DFT results

Within r2SCAN+rVV10, Y$_6$RhIn$_2$ [P$\bar{6}$2m, #189] is found to have a density of states within about 0.4 eV of the Fermi energy of 1.235 states/eV per atom.
a (001)-oriented BaIrIn$_2$ surface [Cmcm, #63] (8.1 Å slab) was studied in HSE03+SOC, where its electron work function equals 3.4 eV.
ordered PtS$_{0.25}$Se$_{1.25}$Te$_{0.5}$ [P1, #1] was studied in r²SCAN, where its density of states within about 0.4 eV of the Fermi energy equals 0.264 states/eV per atom.
Within HISS, a (001)-oriented FeZn$_2$ surface [Cmcm, #63] (10.5 Å slab) is found to have a net magnetic moment μ of 1.0 μ_B/atom.
Within r²SCAN, a (010)-oriented CaWO$_4$ surface [P2/c, #13] (17.3 Å slab) is found to have a valence band maximum below the vacuum level of 7.6 eV.
Ca$_3$Mg$_4$ [P6$_3$/m, #176] was studied in r²SCAN, where its enthalpy of formation equals 0.0 eV per atom.
Ti$_2$Se$_3$ [R$\bar{3}$c, #167] was studied in MACE-MPA-0 (machine-learned potential), where its modulus of rigidity (Hill average) equals 32.66 GPa, its Young's modulus (Voigt–Reuss–Hill average) equals 84.71 GPa, its second-order elastic constant C$_{11}$ equals 101.4 GPa, its second-order elastic constant C$_{12}$ equals 47.85 GPa, its second-order elastic constant C$_{13}$ equals 51.93 GPa and its second-order elastic constant C$_{33}$ equals 123.0 GPa.
Within r²SCAN, ordered In$_{0.5}$Al$_{0.5}$As [P3m1, #156] is found to have a lattice parameter a of 4.152 Å and a c of 6.843 Å.
Zr2Pd4ZnAl [P-3m1] was studied in PET-OMat-S (machine-learned potential), where its cell volume per atom equals 17 Å3/atom.
ordered In$_{0.25}$Al$_{0.5}$Ga$_{0.25}$As$_{0.5}$Sb$_{0.5}$ [Cm, #8] was studied in PBEsol+D3(BJ) (remark: doubtful: it includes the strain energy of another functional's geometry), where its enthalpy of formation equals -0.1 eV per atom.
Within r²SCAN, a (110)-oriented La$_5$NS$_4$ surface [I4/mmm, #139] (8.6 Å slab) is found to have a density of states within about 0.2 eV of the Fermi energy of 0.349 states/eV per atom.
Within r²SCAN, the (110) surface of TiVMoCo [P4mm] (8.5 Å film) is found to have a surface formation energy of 2.4 J m-2.
Within GGA-PBEsol, a (110)-oriented TiPt surface [P4/mmm, #123] (9.8 Å slab) is found to have a surface formation energy of 2.5 J m-2.
a (110)-oriented V$_5$MoFe$_4$ surface [P4/mmm, #123] (4.1 Å slab) was studied in r²SCAN (remark: doubtful), where its mean nearest-neighbour distance equals 2.427 Å, its slab thickness between the outermost nuclei equals 2.144 Å and its closest atom–atom distance equals 2.406 Å.
Within OFR2, HfTaGe [P4/nmm] (remark: doubtful: it includes the strain energy of another functional's geometry) is found to have an enthalpy of formation of -0.6 eV per atom.
Within GGA-PBEsol, RbScGeBr6 [P312] is found to have a second-order elastic constant C$_{33}$ of 11.79 GPa, a second-order elastic constant C$_{44}$ of 5.51 GPa, a Poisson's ratio (Voigt–Reuss–Hill average) of 0.335, a polycrystalline longitudinal elastic wave velocity v$_l$ of 2.372 km/s, an aggregate shear-wave velocity V$_S$ of 1.182 km/s and an elastic Debye temperature θ$_D$ of 120.0 K.
Within r²SCAN, a neutral Ni monovacancy (VNi) in Ca$_2$NiSn$_2$ [C2/m, #12] (30-site supercell) is found to have a density of states within about 0.4 eV of the Fermi energy of 0.511 states/eV per atom.
W$_3$Se$_5$Te [Cm, #8] was studied in r2SCAN+D3(BJ) (remark: doubtful), where its electron effective mass equals 0.51 m0.
A freestanding sheet of HfPtSe$_2$Te$_2$ was studied in GAM (remark: doubtful), where its electron affinity (EA) equals 4.5 eV.
Within HISS, a (100)-oriented CoPt$_4$Ni$_4$ surface [I4/mmm, #139] (7.9 Å slab) is found to have a calculated E$_g$ of 0.0 eV.
Within HSE, K$_2$Mg$_2$AsBi [P4mm, #99] is found to have a calculated E$_g$ of 1.2 eV.
Lu incorporated on the In sublattice (LuIn) in β-InSe [P6$_3$/mmc, #194] (1-in-16 replacement) was studied in rev-vdW-DF2, where its lattice parameter a equals 4.080 Å, its c equals 16.78 Å, its mean distance between the dopant and its 4 nearest neighbours equals 2.766 Å and its change in average atomic volume equals 0.143 %.
YInSnBr$_6$ [P312, #149] was studied in GGA-PBEsol, where its enthalpy of formation equals -1.4 eV per atom.
Ag substituting for In (11-fold site) in Pd2In3 [P-3m1] (1 in 27) was studied in HSE, where its density of states within about 0.4 eV of the Fermi energy equals 0.222 states/eV per atom.